First-principles data

Within WC, Sn2HgC3N6 [C2/m] (remark: doubtful: it includes the strain energy of another functional's geometry) is found to have an energy of formation of 0.26 eV/atom.

ordered Hg0.5Zn0.5S0.75Te0.25 [R3m] ((11-20) in-plane biaxial strain of -0.5%) was studied in r²SCAN, where its volume equals 24.6 Å³/atom.

Mo3PtS7Te [Pm] (uniaxial [100] strain of -1.2%) was studied in GFN1-xTB (tight binding) (remark: doubtful: it relaxed to a cell whose proportions differ from the given one's by over 8%), where its volume equals 18.6 Å³/atom.

ordered Sc0.6Al0.4N [I-4m2] was studied in r²SCAN, where its hole mass (harmonic mean over directions) equals 1.841 m_e.